Computed values

C6H4ClNO (space group P21), +2% biaxial strain in the (100) plane
functional: DD-r2SCANH
calculated smallest direct gap: 3.605 eV

MnP-type IrSi
functional: SCAN
reflectance at 589 nm: 36.70 %
refractive index at 589 nm: 3.732
extinction coefficient at 589 nm: 1.090
refractive index at 193 nm: 2.663
extinction coefficient at 193 nm: 2.268